According to revTPSS, TiWCu (P4/nmm, #129) has a ρ of 11.40 g/cm^3 and an electronic density of states at the Fermi level N(EF) of 0.53 per eV per atom.
According to DFT-r2SCAN, Sr₄MgIn₃ (R3̄m, #166) has an E_f of -0.4 eV per atom.